At the r2SCAN+rVV10 level, one Sn atom on free-standing monolayer 1H-MoS2 with O in place of one S of the upper face (remark: this method missed its lab check) shows a binding energy (at its deepest site, against the free atom, positive if bound) of 1.37 eV, an energy relative to the free atom (at the transition state for passing through) of 4.57 eV, an energy relative to bulk Sn (at its deepest site) of 2.02 eV, an energy relative to bulk Sn (at the transition state for passing through) of 7.96 eV, an energy relative to an adatom on the pristine sheet (at its deepest site) of -0.18 eV and an energy relative to an adatom on the pristine sheet (at the transition state for passing through) of 5.75 eV.
According to HSE06+rVV10 on r2SCAN+rVV10 geometries, Pt single atom on pristine 1T-phase HfS2 monolayer, free-standing (remark: the same calculation in r2SCAN+rVV10 missed its lab check) has a binding energy (at its deepest site, against the free atom, positive if bound) of 4.49 eV.
At the DFT (r2SCAN) level, the substitutional-interstitial Ti-O pair (Ti on the Al site) in copper dialuminide (CuAl2) (I4/mcm, no. 140) (θ phase structure, 96-site supercell, 3.96 Å apart, sharing no host neighbours, O beside 4 Al) (remark: not checked against measurements; the interaction reaches far, so further shells and periodic images may matter) shows a binding energy (positive if they attract) of -0.191 eV.
At the HSE06+rVV10 on r2SCAN+rVV10 geometries level, free-standing defect-free h-BN monolayer with one Ag adatom, at 6% biaxial tensile strain (remark: the same calculation in r2SCAN+rVV10 missed its lab check) shows a binding energy (at its deepest site, against the free atom, positive if bound) of 0.20 eV and an energy relative to the free atom (at the transition state for passing through) of 6.00 eV.
According to rev-vdW-DF2 on r2SCAN+rVV10 geometries, one W atom on free-standing monolayer 1H-WSe2 with a vacancy of one W and all its six Se neighbours (remark: the same calculation in r2SCAN+rVV10 missed its lab check; the empty opening is metastable) has a binding energy (at its deepest site, against the free atom, positive if bound) of 9.10 eV, an energy relative to the free atom (at the transition state for passing through) of -8.25 eV, an energy relative to an adatom on the pristine sheet (at its deepest site) of -7.78 eV and an energy relative to an adatom on the pristine sheet (at the transition state for passing through) of -6.93 eV.
According to PBEsol on rescaled r2SCAN geometries, the substitutional Cu-Ti pair (both on Al sites) in aluminum (Al) (Fm-3m, no. 225) (108-site supercell, 4.03 Å apart, on lattice sites 3.99 Å apart, sharing 4 host neighbours) (remark: the same calculation in r2SCAN missed its lab check on indium's pairs in Cu and Ag; takes r2SCAN's k-mesh correction, which is too large for this functional; may not be converged with the k-mesh) has a binding energy (positive if they attract) of 0.042 eV.
At the HSE06+rVV10 on r2SCAN+rVV10 geometries level, one Ir atom on free-standing monolayer 1T-TiS2 with one S vacancy in the upper face (remark: the same calculation in r2SCAN+rVV10 missed its lab check) shows a binding energy (at its deepest site, against the free atom, positive if bound) of 5.50 eV, an energy relative to the free atom (at the transition state for passing through) of -3.96 eV, an energy relative to an adatom on the pristine sheet (at its deepest site) of -0.54 eV and an energy relative to an adatom on the pristine sheet (at the transition state for passing through) of 1.00 eV.
According to rev-vdW-DF2 on r2SCAN+rVV10 geometries, lone aluminum atom on a free-standing one-layer 1H-MoS2 membrane with a small pore of two neighbouring missing S columns (remark: the same calculation in r2SCAN+rVV10 missed its lab check) has a binding energy (at its deepest site, against the free atom, positive if bound) of 2.84 eV, an energy relative to the free atom (at the transition state for passing through) of -1.65 eV, an energy relative to an adatom on the pristine sheet (at its deepest site) of -1.34 eV and an energy relative to an adatom on the pristine sheet (at the transition state for passing through) of -0.15 eV.